Calculated properties

At the r2SCAN level, monoclinic Ti4AgSi4 in C2/m, No. 12 shows a mean Bader basin volume (Ti) of 10.9 Å³, a mean Bader basin volume (Ag) of 18.4 Å³ and a mean Bader basin volume (Si) of 18.8 Å³. At the r2SCAN level, orthorhombic GdThB8 in Cmmm, No. 65 shows a nearest neighbours (B–B) of 1.65 Å, a nearest neighbours (Gd–B) of 2.75 Å and a nearest neighbours (Th–B) of 2.77 Å. According to r2SCAN, ScHfIn2 in P4/mmm has a mean Bader charge (Sc) of 1.21 e, a mean Bader charge (Hf) of 0.80 e and a mean Bader charge (In) of -1.00 e. At the r2SCAN level, hexagonal SmCuPb in P63/mmc, No. 194 shows an interband ε2 (0.5 eV) of 15, an interband ε2 (0.75 eV) of 18, an interband ε2 (1 eV) of 49, an interband ε2 (1.25 eV) of 29, an interband ε2 (1.5 eV) of 26 and an interband ε2 (2 eV) of 14. At the r2SCAN level, LaPd2Al9 in I41/amd shows an interband ε2 (3 eV) of 17 and an interband ε2 (5 eV) of 6.8. At the HSE06 level, orthorhombic Li2CeSe2S in Cmmm, No. 65 shows a computed least direct gap of 1.70 eV, a computed band gap with spin-orbit coupling of 1.42 eV and a computed least direct gap with spin-orbit coupling of 1.58 eV. At the r²SCAN+rVV10 level, monoclinic Ca6PN in C2/m, No. 12 shows an electrons outside the atoms per formula unit of 0.79. At the r²SCAN + spin-orbit coupling level, cubic Sr12Bi4PN3 in Im-3m, No. 229 shows a valence spin splitting of 0.00 meV, a valence spin splitting coefficient α of 0.00 eV Å, a conduction spin splitting of 0.00 meV and a conduction spin splitting coefficient α of 0.00 eV Å. According to r2SCAN, orthorhombic Ti2Ni5Ir in Pbam, No. 55 has an energy of formation of -0.52 eV/atom. According to r2SCAN, hexagonal Zr10Ga3Sb3 in P-62m, No. 189 has an electrons per atom (filled shells, Sb 5s) of 1.4, a band centre from the Fermi level (filled shells, Sb 5s) of -10.49 eV, an electrons per atom (filled shells, Sb 5p) of 3.5 and a band centre from the Fermi level (filled shells, Sb 5p) of -3.78 eV. At the r²SCAN+rVV10 shifted to the HSE06 gap level, monoclinic C12H9Cl2N5OZn2 in C2/c, No. 15 shows a refractive index at 589 nm (at 29° from a) of 1.72, a refractive index at 589 nm (along b) of 1.80 and a refractive index at 589 nm (at 15° from c) of 2.00. At the r2SCAN level, tetragonal BaPdZnGa2 in I-4m2, No. 119 shows a states at the Fermi level of 0.39 per eV per atom. At the HSE06 level, RbIn2AcCl6 in R3 shows a computed band gap of 4.15 eV. According to r2SCAN, orthorhombic Pr2Al3Ge4 in Cmce, No. 64 has a permittivity at 633 nm (ε1) of 1.1 and a permittivity at 633 nm (ε2) of 35. According to r²SCAN+rVV10, Rb2Ca3Br8 in C2/m has a shear modulus of 4.2 GPa, a Young's modulus of 11.6 GPa, a Poisson ratio of 0.38, a density of 3.16 g/cm³, a hydrostatic bulk modulus of 15.5 GPa and a universal anisotropy index of 3.9. At the r2SCAN level, tetragonal Ni2CuZn in P4/mmm, No. 123 shows a mean Bader basin volume (Ni) of 11.5 Å³, a mean Bader basin volume (Cu) of 11.1 Å³ and a mean Bader basin volume (Zn) of 10.7 Å³. At the r2SCAN level, orthorhombic La2GaSn in Amm2, No. 38 shows a colour CIELAB (L*) of 75, a colour CIELAB (a*) of -1, a colour CIELAB (b*) of -1 and a colour CIELAB (C*) of 1. According to r²SCAN+U, trigonal Ac3CuMn2O9 in P-3m1, No. 164 has an energy of formation of -2.81 eV/atom. According to r2SCAN, monoclinic V2Ni4Pt3 in C2/m, No. 12 has a states at the Fermi level of 0.78 per eV per atom. According to r2SCAN, orthorhombic Sc6FeRh5 in Immm, No. 71 has a log moment slope with log volume of 4.65 and a hydrostatic bulk modulus of 140 GPa. At the r2SCAN level, orthorhombic Sc2HfZr2 in Cmcm, No. 63 shows an elastic constant (C44) of 44.9 GPa, an elastic constant (C55) of 48.3 GPa and an elastic constant (C66) of 45.2 GPa. At the r2SCAN level, Cs3K3HgF8 in R-3m shows a computed band gap of 3.90 eV. According to r2SCAN, orthorhombic Cu6OF11 in Amm2, No. 38 has a volume of 11.7 Å³/atom. At the r2SCAN level, L21 Co2ZrAl shows a largest spin moment within a sphere of 1.26 μB.